* GaN, F(N) center, charge state +2: r2SCAN (remark: such values missed their lab check, which had only other elements) initial-state contribution to the Ga 2p XPS binding-energy shift from the pristine crystal, averaged over 3 atoms 2.2 Å from the defect centre 1.55 eV, initial-state Ga 2p core-level binding energy shift relative to the pristine crystal for an atom 2.3 Å from the defect center 1.54 eV
* InGaZnO4 (P2/m, #10), N(O) center, q = -1 defect on the O lattice site having 2 Ga at d = 1.90 Å and 2 Zn at d = 1.99–2.34 Å, Ga/Zn row-ordered model: r2SCAN (remark: such values missed their lab check, which had only other elements) initial-state contribution to the Ga 2p XPS binding-energy shift from the pristine crystal, averaged over 2 atoms 1.9 Å from the defect centre -0.66 eV, initial-state Zn 2p core-level binding energy shift relative to the pristine crystal for an atom 1.9 Å from the defect center -0.51 eV, initial-state Zn 2p core-level binding energy shift relative to the pristine crystal for an atom 2.1 Å from the defect center -0.78 eV, initial-state Ga 2p core-level binding energy shift relative to the pristine crystal for an atom 3.9 Å from the defect center -0.45 eV
* monoclinic Ga2O3, (v(O) + F(O)) complex, O site (3 × Ga, 1.84–1.94 Å), q = +1: r2SCAN (remark: such values missed their lab check, which had only other elements) initial-state Ga 2p core-level binding energy shift relative to the pristine crystal for an atom 1.0 Å from the defect center 0.89 eV, initial-state Ga 2p core-level binding energy shift relative to the pristine crystal for an atom 2.2 Å from the defect center 0.52 eV, initial-state Ga 2p core-level binding energy shift relative to the pristine crystal for an atom 2.5 Å from the defect center 0.61 eV, initial-state Ga 2p core-level binding energy shift relative to the pristine crystal for an atom 3.2 Å from the defect center 0.78 eV, initial-state Ga 2p core-level binding energy shift relative to the pristine crystal for an atom 3.3 Å from the defect center 0.62 eV
* GaAs, (O(As) + B(Ga)) complex, charge state -1: r2SCAN (remark: such values missed their lab check, which had only other elements; one k-point can split like atoms by about 0.3 eV) initial-state Ga 2p core-level binding energy shift relative to the pristine crystal for an atom 6.0 Å from the defect center -0.36 eV